First-principles data

A neutral vacancy on the O sublattice in NiLa₂O₃F₂ (#66) (Wyckoff position 8h (0, 0.23, 0.25), in the O-rich limit) was studied in r²SCAN+U, where its defect formation enthalpy ΔH_f equals 5.41 eV.
Within r2SCAN meta-GGA, a neutral vacancy on the Ba sublattice in BaB₂S₃O₁₃ (#62) (Ba-rich) is found to have a defect formation enthalpy ΔH_f of 13.08 eV.
Within r2SCAN meta-GGA, a neutral vacancy on the W sublattice in WSc₆O₁₂ (#148) (W-rich) is found to have a defect formation enthalpy ΔH_f of 15.34 eV.
A neutral vacancy on the O sublattice in YLa₃O₆ (#148) (18f site at (0.03, 0.21, 0.41), O-rich conditions) was studied in r2SCAN meta-GGA, where its defect formation enthalpy ΔH_f equals 6.75 eV.
A neutral vacancy on the O sublattice in Ta₇Cu₃O₁₉ (#176) (in the oxygen-rich limit, 4e position at fractional coordinates 0, 0, 0.16) was studied in r2SCAN meta-GGA, where its defect formation enthalpy ΔH_f equals 4.60 eV.
A neutral vacancy on the Te sublattice in chalcopyrite GaCuTe₂ (Te-rich) was studied in r²SCAN+rVV10, where its defect formation enthalpy ΔH_f equals 2.78 eV.
Within r²SCAN+rVV10, a neutral vacancy on the As sublattice in anti-Ruddlesden–Popper Ba₄As₂O (#139) (As-rich) is found to have a defect formation enthalpy ΔH_f of 3.56 eV.
Within r2SCAN meta-GGA, a neutral vacancy on the B sublattice in Na₄B₂O₅ (#15) (B-rich) is found to have a defect formation enthalpy ΔH_f of 8.70 eV.